{"formula": "a-Ga-Zn-O (cation ratio Ga:Zn = 1:1)", "case": "Ga atom (bonded to 4 O; 3.38 Å from the defect) at interstitial H (charge +1; as a hydroxyl; nearest metals Ga at 2.4 Å, Zn at 2.7 Å, Ga at 2.8 Å, Zn at 2.8 Å and Ga at 3.4 Å)", "xc": "LAK on r²SCAN geometries", "remark": "such values missed their lab check; a learned potential made the glass", "⁷¹Ga C_Q [MHz]": 21.3}
{"formula": "AlN", "sg": "P63mc", "case": "H on N's site at the threading edge (a-type) dislocation, Burgers vector 1/3⟨11-20⟩, line along [0001], glide plane (1-100), core structure: 4 ring, one defect per 10.0 Å of line", "xc": "dielectric-dependent r²SCAN hybrid on r²SCAN geometries", "remark": "the same calculation in r2SCAN missed its lab check in Si; the clean core has a lower form, which was corrected for; the core shifts or is rebuilt, so it depends on the defects' spacing", "defect–dislocation binding energy at midgap E_F, q = 0 at the core and q = +2 in the bulk, positive for attraction [eV]": 3.92}
{"formula": "In2O3 in the amorphous state", "case": "O atom (of a hydroxyl; neighbours In at 2.19 Å (which has 6 O), In at 2.32 Å (6 O), In at 2.43 Å (7 O); H at 0.976 Å; 0.98 Å from the defect) at interstitial H (charge +1; as a hydroxyl; nearest metals In at 2.4 Å, In at 2.7 Å, In at 2.7 Å, In at 2.8 Å and In at 2.8 Å), 1 eV line broadening, absolute energy scale set by the measured peak of ZnO", "xc": "r²SCAN with a full core hole", "remark": "such values missed their lab check; a learned potential made the glass", "leading-edge position of the O K-edge XAS at σ_abs = 0.25 Mb [eV]": 533.06, "absorption-weighted mean photon energy ⟨E⟩ at the O K edge from 528 to 548 eV [eV]": 539.19, "O K-edge XAS peak position (1st of 3 peaks) [eV]": 534.9, "O K-edge absorption peak energy (2nd of 3 peaks) [eV]": 538.8, "O K-edge absorption peak energy (3rd of 3 peaks) [eV]": 546.2}
{"formula": "Ru(0001) (clean)", "case": "band of the symmetric C-H stretch of CH3 bonded to three Ru (one mode per cell) at the reacting site after the step AlMe2(OiPr) → AlMe(OiPr)* + Me*, 1.0 nm² surface cell", "xc": "r²SCAN+rVV10", "remark": "not checked against measurements; the product may have lower forms", "IR intensity per cell from the dynamic dipole normal to the surface [km/mol]": 0.0}
{"formula": "RhSi (rhodium silicide)", "sg": "Pnma", "case": "interstitial Cl (Cl_i), minimum-energy configuration, Cl_Si plus kicked-out Si, Cl coordination 4 Rh + 3 Si, off-lattice host Si", "xc": "r2SCAN", "shortest chlorine-rhodium distance [Å]": 2.21, "shortest chlorine-silicon distance [Å]": 2.26, "d(Cl–V_Si) with the vacancy at the nearest ideal Si site [Å]": 0.55}
{"formula": "MoBr4 adsorbed on Si-terminated Mo3Si(110) precovered with 5.9 I per nm²", "case": "1.35 nm² cell", "xc": "rev-vdW-DF2", "remark": "this method missed its lab check on clean surfaces; an adsorbed state may be short-lived", "adsorbate binding energy (negative = attractive) [eV]": -0.41}
{"formula": "borophosphosilicate glass with three B and two P to 14 Si (modelled as Si28B6P4O75)", "case": "reaction P-O + H2S → P-SH + H-O of one molecule with one P-O bond, at one 1.57 Å bond picked as typical, with the attacked P bonded to 4 O, and the leaving O to 1 P and 1 Si at an angle of 123° to the bond", "xc": "PBE0-D3(BJ) on r²SCAN+rVV10 geometries", "remark": "the same calculation in r2SCAN+rVV10 missed its lab check on reaction energies; the glass is a bond-switching model", "ΔE_r with respect to the isolated gas molecule and the empty glass host (exothermic if < 0) [eV]": 0.64}
{"formula": "O vacancy with added N near the amorphous ZrO2/amorphous Al2O3 interface", "case": "0.1 Å deep in a-Al2O3, measured from interface 1", "xc": "HISS", "remark": "one site in one model; includes a wider rearrangement of the stack; a lower structure may be missing; the passivant doesn't stay bonded at the defect; an unsure charge correction; its depth differs with its charge; not checked against measurements", "binding energy with respect to atomic N (positive = exothermic binding) at E_F = E_V of amorphous ZrO2 [eV]": 6.23}
{"formula": "a-In-Ga-O (cation ratio In:Ga = 2:1)", "case": "O atom (bonded to 2 In and 2 Ga; 2.85 Å from the defect) at an O vacancy holding two H (charge 0; as two H on metals; the missing O was bonded to 1 In and 2 Ga; nearest metals Ga at 1.9 Å, Ga at 2.0 Å, In at 2.5 Å, In at 3.1 Å and In at 3.3 Å)", "xc": "HSE06 on r²SCAN geometries", "remark": "such values missed their lab check; a learned potential made the glass", "¹⁷O QCC (C_Q) [MHz]": -2.66}
{"formula": "an antiparallel bilayer of GaSe-type AlSe on ZrS2 sliding from AbC AccA to AbC BaaB stacking", "case": "sites lettered from the bottom, anions in capitals, strained to a common lattice", "xc": "optB86b-vdW", "remark": "not checked against measurements", "lattice constant a [Å]": 3.702, "change in the electrostatic potential jump, upper minus lower vacuum [mV]": -63.5, "half the magnitude of the change in 2D out-of-plane polarization on switching [pC/m]": 0.281}
{"formula": "Si₂Ge≡Si• centre near the HfO2/SiO2/Si0.75Ge0.25(001) interface, Si0.75Ge0.25 pseudomorphically strained to Si", "case": "0.4 Å into the Si0.75Ge0.25 from interface 1, the upper (001) face of Si0.75Ge0.25 against SiO2, total charge 0, reaction: Si• + HCl → Si-Cl + H", "xc": "r2SCAN", "remark": "one path at one site in one model; an end point may not be fully relaxed; not checked against measurements", "energy of the separated products relative to the separated reactants [eV]": 0.45}
{"formula": "amorphous-phase SiO2, θ(F) = 4.1 nm⁻²", "case": "ligand transfer F* + HCOOH → HCOO* + HF, which hands HCOO to a top Si atom (originally bonded to 3 O and 1 F), 1.45 nm² supercell", "xc": "transition-state theory on RPBE//r²SCAN+rVV10", "remark": "r2SCAN+rVV10 missed its lab check on barriers; one patch of a glass that a learned potential made; the surface is metastable, as it has a lower form", "log10 of the rate in s⁻¹ at which a free site reacts over the barrier with the gas at 1 Torr, 150 °C": -13.0, "log10 of the rate in s⁻¹ at which a free site reacts over the barrier with the gas at 1 Torr, 250 °C": -10.4, "log10 of the rate in s⁻¹ at which a free site reacts over the barrier with the gas at 1 Torr, 350 °C": -8.6}